DFT results

Calculations on Ir3Au (space group R-3m) with r²SCAN yield a root mean square Fermi velocity of 5.97 10⁵ m/s.

With r²SCAN, we obtain for TaMoN (space group P4/nmm, No. 129) a root mean square Fermi velocity of 7.88 10⁵ m/s, a Drude plasma frequency for E ∥ a of 6.62 eV, a plasma frequency ωp along b of 6.62 eV and an unscreened plasma frequency along c of 2.05 eV.

Calculations on Nb₅Te₄ (space group I4/m, No. 87) with r²SCAN yield a root mean square Fermi velocity of 3.38 10⁵ m/s, a Drude plasma frequency for E ∥ a of 2.47 eV, a plasma frequency ωp along b of 2.47 eV and an unscreened plasma frequency along c of 3.16 eV.

Calculations on AlB₂ (space group P6/mmm, No. 191) with r²SCAN yield a root mean square Fermi velocity of 15.27 10⁵ m/s, a Drude plasma frequency for E ∥ a of 8.41 eV, a plasma frequency ωp along b of 8.41 eV and an unscreened plasma frequency along c of 10.52 eV.

With r²SCAN, we obtain for Y4IrCd (space group F-43m) a root mean square Fermi velocity of 1.81 10⁵ m/s, a Drude plasma frequency for E ∥ a of 1.66 eV, a plasma frequency ωp along b of 1.66 eV and an unscreened plasma frequency along c of 1.66 eV.

Calculations on Y3SiS2 (space group Immm) with r²SCAN yield a root mean square Fermi velocity of 7.39 10⁵ m/s, a Drude plasma frequency for E ∥ a of 3.70 eV, a plasma frequency ωp along b of 4.46 eV and an unscreened plasma frequency along c of 3.99 eV.

Calculations on Sr₃Nb₅O₁₅ (space group C2/m, No. 12) with r²SCAN yield a root mean square Fermi velocity of 4.60 10⁵ m/s, a Drude plasma frequency for E ∥ a of 2.56 eV, a plasma frequency ωp along b of 2.58 eV and an unscreened plasma frequency along c of 2.56 eV.

With r²SCAN, we obtain for Ti₄CN₃ (space group R3̄m, No. 166) a root mean square Fermi velocity of 6.29 10⁵ m/s, a Drude plasma frequency for E ∥ a of 6.44 eV, a plasma frequency ωp along b of 6.44 eV and an unscreened plasma frequency along c of 5.52 eV.

Calculations on ScTi₄N₄ (space group I4/m, No. 87) with r²SCAN yield a root mean square Fermi velocity of 4.32 10⁵ m/s, a Drude plasma frequency for E ∥ a of 3.02 eV, a plasma frequency ωp along b of 3.02 eV and an unscreened plasma frequency along c of 4.84 eV.

Calculations on Ba₅GeBr₄ (space group I4/m, No. 87) with r²SCAN yield a root mean square Fermi velocity of 5.33 10⁵ m/s, a Drude plasma frequency for E ∥ a of 2.73 eV, a plasma frequency ωp along b of 2.73 eV and an unscreened plasma frequency along c of 3.26 eV.

Calculations on KRh4Sb12 (space group Im-3) with r²SCAN yield a root mean square Fermi velocity of 2.48 10⁵ m/s, a Drude plasma frequency for E ∥ a of 1.64 eV, a plasma frequency ωp along b of 1.64 eV and an unscreened plasma frequency along c of 1.64 eV.

Calculations on C14 Ti₂Ni₃Si with r²SCAN yield a root mean square Fermi velocity of 2.38 10⁵ m/s, a Drude plasma frequency for E ∥ a of 2.73 eV, a plasma frequency ωp along b of 2.73 eV and an unscreened plasma frequency along c of 4.11 eV.

With r²SCAN, we obtain for NbSi (space group Cmcm, No. 63) a root mean square Fermi velocity of 5.85 10⁵ m/s, a Drude plasma frequency for E ∥ a of 4.70 eV, a plasma frequency ωp along b of 4.84 eV and an unscreened plasma frequency along c of 6.71 eV.

Calculations on L12-ordered AgAu₃ with r²SCAN yield a root mean square Fermi velocity of 13.56 10⁵ m/s, a Drude plasma frequency for E ∥ a of 8.53 eV, a plasma frequency ωp along b of 8.53 eV and an unscreened plasma frequency along c of 8.53 eV.

Calculations on In3Se4 (space group R-3m) with r²SCAN yield a root mean square Fermi velocity of 8.74 10⁵ m/s, a Drude plasma frequency for E ∥ a of 3.97 eV, a plasma frequency ωp along b of 3.97 eV and an unscreened plasma frequency along c of 1.03 eV.

With r²SCAN, we obtain for Sc₂InS (space group P6₃/mmc, No. 194) a root mean square Fermi velocity of 4.20 10⁵ m/s, a Drude plasma frequency for E ∥ a of 3.75 eV, a plasma frequency ωp along b of 3.75 eV and an unscreened plasma frequency along c of 2.27 eV.

With r²SCAN, we obtain for Ni2Ge (space group Pnma) a root mean square Fermi velocity of 3.79 10⁵ m/s.

Calculations on HfMoN2 (space group Pnma) with r²SCAN yield a root mean square Fermi velocity of 3.85 10⁵ m/s, a Drude plasma frequency for E ∥ a of 2.76 eV, a plasma frequency ωp along b of 3.80 eV and an unscreened plasma frequency along c of 2.53 eV.

Calculations on W₂AlSi₃ (space group P4mm, No. 99) with r²SCAN yield a root mean square Fermi velocity of 4.57 10⁵ m/s.

Calculations on LiHf3N4 (space group I4/mmm) with r²SCAN yield a root mean square Fermi velocity of 9.08 10⁵ m/s, a Drude plasma frequency for E ∥ a of 5.40 eV, a plasma frequency ωp along b of 5.40 eV and an unscreened plasma frequency along c of 4.13 eV.

Calculations on Ti₃Ru₄Si (space group R3̄m, No. 166) with r²SCAN yield a root mean square Fermi velocity of 2.14 10⁵ m/s, a Drude plasma frequency for E ∥ a of 0.63 eV, a plasma frequency ωp along b of 0.63 eV and an unscreened plasma frequency along c of 0.59 eV.

Calculations on CaAg₄Al₈ (space group I4/mmm, No. 139) with r²SCAN yield a root mean square Fermi velocity of 7.70 10⁵ m/s, a Drude plasma frequency for E ∥ a of 4.56 eV, a plasma frequency ωp along b of 4.56 eV and an unscreened plasma frequency along c of 4.67 eV.

With r²SCAN, we obtain for W5Si3 (space group I4/mcm) a root mean square Fermi velocity of 4.02 10⁵ m/s, a Drude plasma frequency for E ∥ a of 3.73 eV, a plasma frequency ωp along b of 3.73 eV and an unscreened plasma frequency along c of 3.43 eV.

Calculations on AgBi₃ (space group Imm2, No. 44) with r²SCAN yield a root mean square Fermi velocity of 9.27 10⁵ m/s, a Drude plasma frequency for E ∥ a of 7.07 eV, a plasma frequency ωp along b of 4.85 eV and an unscreened plasma frequency along c of 5.42 eV.